Computed values

We ran DFT (r2SCAN) on Ti4Mn6GeSi in P-3m1 (remark: the magnetic order is undecided) and found that its largest atomic moment is 2.49 μB, its magnetisation is 0.16 T and its size of the spin polarisation at Fermi level is 22 %.

We ran DFT (r2SCAN) on Cr7Ge in R-3m and found that its net magnetic moment is 0.25 μB/atom.

When SmAgUO5 in P21/c is calculated with DFT (r2SCAN), the density is 8.18 g/cm³.

We ran r2SCAN+U on CuCoInO4 in Imma and found that its density is 6.25 g/cm³.

We ran r2SCAN+rVV10 on CuAuGeSe3 in P21/c and found that its volume is 22.9 Å³/atom.

We ran r2SCAN+U on MoSbO4 in I41md and found that its energy above competing phases is 2 meV/atom.

When K3Fe2GaO6 in P21 is calculated with DFT (r2SCAN), the density is 3.48 g/cm³, the energy above competing phases is 14 meV/atom and the cohesive energy is 4.52 eV/atom.

We ran r2SCAN+U on CaNiIn2O5 in C2/m and found that its largest atomic moment is 1.67 μB, its magnetisation is 0.00 T and its lead of parallel spins over the best other order is -32 meV per magnetic atom.

When ScRe2CoB3 (021) in Cmcm is calculated with DFT (r2SCAN), the work function is 4.15 eV.

We ran DFT (r2SCAN) on YZrIrO6 in P21/c and found that its volume is 12.3 Å³/atom.

We ran DFT (r2SCAN) on Mn2IrPd3Zn3 in P-1 and found that its net magnetic moment is 0.00 μB/atom.

We ran DFT (r2SCAN) on TiIn2Ge in P63/mmc and found that its largest atomic moment is 1.00 μB, its magnetisation is 0.20 T, its size of the spin polarisation at Fermi level is 1 % and its lead of parallel spins over the best other order is 16 meV per magnetic atom.

We ran r2SCAN+rVV10 on LaZnSiSb in Cmcm and found that its volume is 22.8 Å³/atom.

When Au2Hf2O5 in C2/m is calculated with DFT (r2SCAN), the volume is 14.1 Å³/atom.

When Pd2SnS12 in P1 is calculated with r2SCAN+rVV10, the bulk modulus is 25 GPa.

When FeMoF6 (101) in Pmn21 is calculated with r2SCAN+U, the surface energy is 0.60 J/m2.